Computed values

linear response in r²SCAN predicts that NiPdSi2 (Pmc2_1, orthorhombic) has a λ_e-ph of 0.31.
r²SCAN predicts that BBe3Fe2 (R-3m, rhombohedral) has a volume per atom of 8.1 Å^3/atom.